When a Hg-for-Ga substitution (Hg_Ga) in cubic LiAg2Ga (space group No. 225) (1 in 8) is calculated with vdW-DF (remark: doubtful: it includes the strain energy of another functional's geometry), the substitution energy is 0.00 eV.

We ran DFT (PBEsol) on O substituting for N (site 2 of 3) in TaNb3PN3 (space group Pm) (1 in 12) and found that its density of states within about 0.4 eV of the Fermi level is 0.158 states/eV per atom.

We ran DFT (PBE) on the (11-20) rhombohedral Ga2NAs surface (space group No. 160) (5.4 Å film) and found that its ionization potential is 4.93 eV.

We ran DFT (LDA) on a (110)-oriented slab of PtFe (about 8 Å thick, with Co for the outermost Fe) and found that its calculated band gap is 0.00 eV.

We ran RPBE on the (10-10) hexagonal CoCu surface (space group No. 194) (8.5 Å film) and found that its calculated band gap is 0.00 eV.

We ran SevenNet-l3i5 (machine-learned potential) on GeSnO4 (space group C2) and found that its energy of formation is -1.44 eV per atom.

We ran DFT (PBE) on the (001) monoclinic MgPb surface (space group No. 12) (16.1 Å film) and found that its mean distance to the nearest neighbour is 3.191 Å, its distance between the film's outermost nuclei is 14.10 Å and its shortest distance between two atoms is 3.173 Å.

We ran DFT (PBE) on the (110) cubic MnNiAs surface (space group No. 216) (8.0 Å film) and found that its net moment is 1.33 μB per atom.

We ran PW91 on Ti2C (space group R-3m) and found that its calculated band gap is 0.00 eV.

We ran revTPSS on a neutral Se vacancy in NbSe2 (space group P63/mmc) (24-atom cell) (remark: doubtful) and found that its density of states within about 0.4 eV of the Fermi level is 0.551 states/eV per atom.

We ran vdW-DF-cx on an As-for-In substitution (As_In) (site 2 of 2) in orthorhombic AuSn2In2 (space group No. 21) (8.33% As) and found that its density of states within about 0.4 eV of the Fermi level is 0.425 states/eV per atom.

When cubic diamond (carbon) is calculated with PBE0, the calculated band gap is 6.11 eV. When it is measured, the band gap is 5.4 eV (diamond, 298 K).

We ran DFT (PBEsol) on a Ge-for-N substitution (Ge_N) (site 2 of 2) in β-tin nitride (1 in 16) and found that its calculated gap between filled and empty levels is 0.000 eV.

We ran WC on the (001) cubic cobalt surface (space group No. 225) (19.0 Å film) and found that its net moment is 1.66 μB per atom.

When cubic indium nitride is calculated with DFT (PBEsol), the bulk modulus is 137 GPa. In experiments on InN (wurtzite, P63mc), the bulk modulus is 139 GPa (X-ray).

We ran DFT (PBEsol) on the (001) surface of ZrTiO4 (space group I41/a) (7.8 Å film) and found that its ionization potential is 7.42 eV.